Simulation summary

Formula	Space group	System	Functional	Remark	Average first-shell bond length around the Si site [Å]
SiC	Pm	on the lattice of GeC	PBE	doubtful	2.037